Calculated properties

SCAN+rVV10 predicts that Nb2VAl3 in C2/m (remark: doubtful: the cell and its end members may not have kept one structure) has an alloy formation enthalpy from the Cmmm parent compounds VAl and NbAl of 4.577 meV atom⁻¹.